Within PET-MAD-S 1.6+D3(BJ) (machine-learned potential), TaNbP2 in P1 (Cm order) is found to have an energy relative to the Pc ordering of -2.855 meV atom⁻¹.
Within PET-OMat-S (machine-learned potential), ordered Mg<sub>0.25</sub>Zn<sub>0.75</sub>O in Pm is found to have an energy relative to the Pc ordering of -0.093 meV atom⁻¹.